First-principles data

orthorhombic Sr3TeO4Br2 (space group Amm2)
functional: r2SCAN meta-GGA
avg. Bader charge (Sr): 1.61 e
avg. Bader charge (Te): 2.27 e
avg. Bader charge (Br): -0.83 e
avg. Bader charge (O): -1.36 e

orthorhombic Pt5Ti3 (space group Fmmm)
functional: r2SCAN meta-GGA
ρ × λ (worst axis): 47.3 ×10⁻¹⁶ Ω m²

Ba2SnTe2S2 (space group P21/m)
functional: r²SCAN+rVV10
electron density-of-states effective mass: 0.55 m0
electron effective density of states (Nc) at 300 K: 1e+19 per cm³
energy difference between the first and second conduction bands: 0.38 eV
valence-band hole effective mass: 0.61 m0
m_dh*: 0.73 m0
valence-band effective DOS at 300 K: 1.6e+19 per cm³

hexagonal NbZr2B6 (space group P6/mmm)
functional: r2SCAN meta-GGA
L*: 74
colour parameter a*: 1
b* coordinate in CIELAB colour space: -1
chroma in the CIE L*a*b* colour space: 1

trigonal Gd2CI2 (space group P-3m1)
functional: r²SCAN+rVV10 shifted to the HSE06 gap
calculated E_onset − E_g: 0.23 eV
energy at which direct absorption first reaches 10 per micrometre: 1.37 eV
absorption coefficient at 589 nm from direct transitions: 13 per μm
maximum theoretical PV efficiency for a 0.5-micrometer-thick absorber (direct absorption only): 25.9 %

tetragonal Zr2ScYSb2 (space group I4mm)
functional: r2SCAN meta-GGA
zz component of the Y electric-field-gradient tensor in its principal axis system: -4.50 ×10²¹ V/m²
Y quadrupolar asymmetry parameter η_Q: 0.00
zz component of the Sc electric-field-gradient tensor in its principal axis system: -2.48 ×10²¹ V/m²
Sc quadrupolar asymmetry parameter η_Q: 0.00
magnitude of C_Q(Sc): 13.2 MHz
highest nuclear quadrupole resonance frequency of scandium: 2.83 MHz

monoclinic Ga2Te3 (space group C2/m)
functional: r²SCAN+rVV10 shifted to the HSE06 gap
calculated E_onset − E_g: 0.20 eV
energy at which direct absorption first reaches 10 per micrometre: 1.80 eV
absorption coefficient at 589 nm from direct transitions: 17 per μm
maximum theoretical PV efficiency for a 0.5-micrometer-thick absorber (direct absorption only): 18.2 %

orthorhombic TaHf2Ge6 (space group C222)
functional: r2SCAN meta-GGA
magnitude of C_Q(Ta): 569 MHz
highest nuclear quadrupole resonance frequency of tantalum: 122 MHz

orthorhombic Ga3Pd2Sr (space group Cmcm)
functional: r2SCAN meta-GGA
reflectance at 450 nm: 51 %
reflectance at 550 nm: 57 %
reflectance at 633 nm: 55 %
reflectance at 650 nm: 54 %

monoclinic BiTm2Tl3Se6 (space group C2/m)
functional: HSE06 hybrid DFT
remark: 4f levels left out
calculated smallest valence-to-conduction band separation at the same k-point: 1.95 eV

orthorhombic Al5CuPtSr (space group Imm2)
functional: r2SCAN meta-GGA
DOS(E_F): 0.26 per eV per atom

La4PtGa3 (space group Pmm2)
functional: r2SCAN meta-GGA
number of 5d electrons per lanthanum atom in filled states: 2.1
normalized first moment of the occupied La 5d projected density of states about E_F: -1.68 eV
number of 4f electrons per lanthanum atom in filled states: 0.1
normalized first moment of the occupied La 4f projected density of states about E_F: -1.32 eV
number of 5d electrons per platinum atom in filled states: 8.9
normalized first moment of the occupied Pt 5d projected density of states about E_F: -3.46 eV

trigonal PuSrNaCl6 (space group P-31c)
functional: HSE06 hybrid DFT
calculated band gap: 3.7 eV

Mg3Pd4Bi (space group R-3m)
functional: r2SCAN meta-GGA
bare intraband plasma frequency ħω_p: 5.00 eV
lowest bare plasma energy over all polarisations: 4.43 eV
energy of the lowest plasmon mode: 11.37 eV
plasmonic FOM (−Re ε/Im ε) at 633 nm: 0.73
percentage of solar radiation absorbed by an opaque slab: 35 %
visible light transmittance of a 10 nm film: 37 %

monoclinic AgY6Te3Se2 (space group C2/m)
functional: r²SCAN+rVV10
cell volume per atom: 27 Å³/atom

rhombohedral Cs6O2BrCl (space group R3)
functional: r²SCAN + spin-orbit coupling
spin splitting of the valence band: 10 meV
k-linear spin-splitting coefficient of the valence band: 0.13 eV Å
spin splitting of the conduction band: 0.00 meV

C23H19N3S2 (space group C2)
functional: r²SCAN+rVV10
d_NN(C–H): 1.08 Å
d_NN(C–N): 1.27 Å
NN C–C separation: 1.39 Å
d_NN(C–S): 1.77 Å

HoScO2Se (space group P21/m)
functional: r2SCAN meta-GGA
effective mass of holes in the b direction: 0.30 m0
effective mass of holes at 18° to the ab-plane normal: 1.9 m0
hole effective mass at 18° from the a axis: 12 m0

TiRhPt2 (space group P4/mmm)
functional: r2SCAN meta-GGA
reflectance at 450 nm: 72 %
reflectance at 550 nm: 63 %
reflectance at 633 nm: 64 %
reflectance at 650 nm: 64 %

orthorhombic AlCu4La (space group Cmmm)
functional: r2SCAN meta-GGA
calculated band gap: 0.0 eV

EuCo2Si2 (space group I4/mmm)
functional: r2SCAN meta-GGA
plasma frequency: 3.55 eV
rms Fermi velocity ⟨v_F²⟩^(1/2): 3.38 ×10⁵ m/s
ρλ: 14.6 ×10⁻¹⁶ Ω m²
lowest free-carrier plasma energy: 3.05 eV
maximum plasma energy ħω_p: 4.39 eV
electrical resistivity times electron mean free path (ρ·λ) for transport along the best axis: 10.4 ×10⁻¹⁶ Ω m²

kozyrevskite (Cu4O9As2)
functional: r²SCAN shifted to the HSE06 gap
long-wavelength refractive index: 1.95
ε_∞: 3.80
index of refraction n for 589 nm light: 2.02
static electronic birefringence: 0.164
birefringence value (Δn) at λ = 589 nm: 0.186
Abbe number V_d: 16

elpasolite N2H8NaCrF6
functional: r²SCAN+U
electron density-of-states effective mass: 4.2 m0
electron effective density of states (Nc) at 300 K: 2.1e+20 per cm³
separation between the lowest conduction band and the next one of the same spin: 0.17 eV
separation between the spin-up and spin-down conduction band minima: 0.81 eV
valence-band hole effective mass: 24 m0
m_dh*: 26 m0

hexagonal MgCsCl3 (space group P6_3/mmc)
functional: r²SCAN+rVV10
electron density-of-states effective mass: 0.37 m0
electron effective density of states (Nc) at 300 K: 5.7e+18 per cm³
energy difference between the first and second conduction bands: 1.13 eV
valence-band hole effective mass: 2.3 m0
m_dh*: 2.1 m0
valence-band effective DOS at 300 K: 7.7e+19 per cm³